* CSi (P6$_3$/mmc), (11$\bar{2}$0) surface plane, 7.1-Å-thick slab: GGA-PBE near-Fermi-level density of states (DOS, window half-width ≈ 0.4 eV) 0.200 states/eV per atom